1. Ni$_2$Co$_2$YB (#21): GGA-PBEsol cell volume per atom 11.8 A^3/atom
2. In$_4$Al$_4$AsP$_3$Bi$_4$ (#44): GGA-PBEsol mean separation ⟨d⟩ between phosphorus and its 4 closest neighbors 2.525 Å
3. rock-salt SnSe (#225), (110) surface, 6.3 Å thin film: HSE03 calculated VBM–CBM gap 0.00 eV [measured: bulk SnSe (orthorhombic, Pnma): band gap = 0.9 eV]
4. CoMnAs2 (Pmn21), (100) surface, 5.2 Å film: GGA-PBE magnetic moment 0.88 Bohr magnetons per atom
5. EuCd2As2 (P-3m1): GGA-PBEsol maximum site-projected spin moment 6.766 μB
6. SiSn (Imm2), (100) surface, 6.3 Å film, hydrogen-capped: r²SCAN surface energy referenced to the bulk and molecular H$_2$ 0.222 J/m²
7. α-ThSi2-type SrSi$_2$, (110) surface, 4.7 Å thin film: PBE+D3 work function 3.03 eV
8. CaZnF4 (P4/mmm): revPBE enthalpy of mixing ΔH$_{mix}$ from the Fm-3m end members CaF$_2$ and ZnF$_2$ 22.87 meV/atom